Within DFT-LDA, Ni₃C (space group R3̄c) is found to have a density of states within about 0.2 eV of the Fermi energy of 0.650 states/eV per atom.
Within hybrid DFT (HSE06), ordered CdS₀.₂Se₀.₆Te₀.₂ (space group R3m) is found to have a density of states within about 0.2 eV of the Fermi energy of 0.092 states/eV per atom.
Within hybrid DFT (HSE06), Ag₂AuIn (space group P4/mmm) is found to have a density of states within about 0.2 eV of the Fermi energy of 0.237 states/eV per atom and an average Fermi velocity of 14.38 10⁵ m/s.
Within DFT (r2SCAN), HfNb₃CN₃ (space group Pm3̄m) is found to have a density of states within about 0.2 eV of the Fermi energy of 0.462 states/eV per atom.
Pt2PdAl (space group Fmmm) was studied in BLYP, where its density of states within about 0.2 eV of the Fermi energy equals 0.532 states/eV per atom.
Within DFT (PBEsol), Mg₂ZnAl (space group P6₃/mmc) is found to have a density of states within about 0.2 eV of the Fermi energy of 0.367 states/eV per atom.
Within BEEF-vdW, Al2ScPd3 (space group P4/mmm) is found to have a density of states within about 0.2 eV of the Fermi energy of 0.497 states/eV per atom.
Within SCAN, Nb2GaSb3 (space group P-4m2) is found to have a density of states within about 0.2 eV of the Fermi energy of 0.259 states/eV per atom.